DFT results

Within r2SCANh, Sr₂₄HfSn₃O₃₂ (space group Pm-3m, #221) is found to have an energy of formation of -2.88 eV/atom.

Within r2SCAN, the (11-20) Ni₂Sn surface (space group P6₃/mmc, #194) (without spin polarization) is found to have a surface energy of 1.19 J/m2.

HgZnSeS (space group R3m) was studied in HSE06, where its theoretical band gap equals 1.17 eV.

orthorhombic kappa-gallium sesquioxide was studied in r2SCAN, where its net moment equals 0.00 μB/atom.

Within r2SCAN+rVV10, TiP2 (space group Pnma) is found to have a bulk modulus of 140 GPa.

the (01-15) Pd₃Pb₂S₂ surface (space group R-3m, #166) was studied in RPBE, where its work function equals 4.31 eV.

Hg2CdSeS2 (space group Cm) was studied in r2SCAN, where its shear modulus equals 15 GPa and its Young's modulus equals 41 GPa.

Within PBEsol, the (0 1 0) CrB-type HfAl surface is found to have a surface energy of 1.91 J/m2.